Computed values

[MACE-MPA-0 (machine-learned potential)] IrCu4Ag in P3m1, No. 156: lowest Γ-point phonon frequency excluding acoustic modes (imaginary reported as negative) = 41.52 cm⁻¹